DFT results

| Compound | Case | Method | Remark | Result |
|---|---|---|---|---|
| pristine (101) facet of anatase TiO2 | O atom (bonded to O and 2 Ti of the surface) of adsorbed atomic O, surface coverage 0.86 nm⁻² | r2SCAN+rVV10 | - | O–O bond length to the surface 1.44 Å; shortest O(adsorbate)–Ti(surface) bond length 2.01 Å; longest O–Ti bond length to the surface 2.02 Å; vertical position with respect to the top non-H surface atom prior to adsorption 0.1 Å |
| hydroxylated m-HfO2(-111) surface with terminal OH, bridging OH and H2O coverages of 2.3, 2.3 and 2.3 nm⁻² | surface O atom (bonded to O and 3 Hf; 2.5 Å below the adsorbate-free surface's top heavy atom; one of 2 alike) beside reacted XeF2 (split into Xe (with no bond to the surface) and 2 × F (on Hf)), surface coverage 0.76 nm⁻² | r2SCAN+rVV10 | other products may be lower | d_O-O 1.48 Å; shortest O–Hf bond length 2.17 Å; longest O–Hf bond length 2.60 Å |
| bare In0.5Ga0.5As(110) | O atom (in O2; bonded to O, and to As of the surface) of reacted O3 (split into O2 (on As and Ga) and O (on As and Ga)), coverage 0.69 per nm² | r2SCAN+rVV10 | the alloy is an ordered stand-in; other products may be lower | d_O-O 1.47 Å; adsorbate–substrate bond distance d(O–As) 1.79 Å; vertical position with respect to the top non-H surface atom prior to adsorption 0.7 Å |